## Pt7Ni in P2/m, -2% biaxial strain in the (001) plane
PBEsol results
longest Ni–X distance (X = first-shell neighbor): 2.724 Å
ε⊥ (normal to the (001) plane): 2.100 %

## PbNi₂O₃ in #65, under 6 GPa pressure
r2SCAN results
longest Ni–X distance (X = first-shell neighbor): 1.880 Å
ΔV/V: -5.673 %